* ZrSnTe4 (space group Cmc21): HSE06+D3 volume 29 Å³ per atom
* cubic Pt3Fe13 (space group Pm-3m): r2SCAN meta-GGA volume 13 Å³ per atom
* monoclinic Al7BN8 (space group Cm): HSE06 hybrid DFT volume 10 Å³ per atom
* orthorhombic Ga3La4Ge (space group Pmm2): r2SCAN meta-GGA volume 28 Å³ per atom